DFT results

Within r2SCAN+rVV10//rev-vdW-DF2, CH₃CH(CH₃)OH* dissociation to CH₃C(CH₃)OH* and H* on the PhEt-covered Ru(0001) surface (1.3 PhEt/nm²) (1.59 nm² cell, PhEt: ethylbenzene) (remark: the same calculation in rev-vdW-DF2 missed its lab check on clean surfaces' barriers; the clean surface's cell may differ in width) is found to have a transition-state destabilization relative to the clean surface, both energies referenced to the gas (positive = less stable) of 0.11 eV.
HCOOH* → HCO* + OH* on the Ir(111) surface with 1.9 (Cp) nm⁻² preadsorbed (lateral cell area: 1.61 nm²) was studied in RPBE//rev-vdW-DF2 (remark: the layer has a lower arrangement that the search missed; the clean surface's cell may differ in width), where its transition-state destabilization relative to the clean surface, both energies referenced to the gas (positive = less stable) equals 0.12 eV.
Within r2SCAN+rVV10//rev-vdW-DF2, the reaction RhCl(CO)2* → Rh(CO)2* + Cl* on Si-terminated MnP-type RhSi(011) (axes b < a < c) precovered with 7.6 Cl per nm² (lateral cell area: 1.58 nm²) (remark: the same calculation in rev-vdW-DF2 missed its lab check on clean surfaces' barriers; the layer rearranges into a higher form than its reference, and a lower one may exist) is found to have a transition-state destabilization relative to the clean surface, both energies referenced to the gas (positive = less stable) of 1.43 eV.
the dissociation step *RhCl(PF₃)₂ → *RhCl(PF₃) + *PF₃ on B/Rh(111) with 23.5 B atoms per nm² already on the surface (lateral cell area: 1.57 nm²) was studied in RPBE//rev-vdW-DF2 (remark: the layer has a lower arrangement that the search missed; the barrier may be far too high, as the path may not begin at the reactant's lowest pose; the surface itself rearranges; the search may have missed a lower arrangement of the layer; the clean surface's value is doubtful), where its transition-state destabilization relative to the clean surface, both energies referenced to the gas (positive = less stable) equals -0.21 eV.
the step NH₃* + F* → NH₂* + HF* on Mo(321) with a preadsorbed F coverage of 10.8 nm⁻² (lateral cell area: 1.11 nm²) was studied in rev-vdW-DF2 (remark: this method missed its lab check on clean surfaces' barriers; it binds differently on the clean surface), where its transition-state destabilization relative to the clean surface, both energies referenced to the gas (positive = less stable) equals 1.38 eV.
Within rev-vdW-DF2, Nb(CH₃)₃Cl₂* → Nb(CH₂)(CH₃)₂Cl₂* + H* over Si-terminated NbSi₂(101̄2) in the presence of 6.5 CH₃ per nm² (lateral cell area: 1.53 nm²) (remark: this method missed its lab check on clean surfaces' barriers; the barrier may be far too high, as the path may not begin at the reactant's lowest pose; the saddle has no imaginary mode on a rigid slab; the surface itself rearranges; the layer rearranges into a higher form than its reference, and a lower one may exist; may include a further rebuilding of the surface; it binds differently on the clean surface) is found to have a transition-state destabilization relative to the clean surface, both energies referenced to the gas (positive = less stable) of 1.68 eV.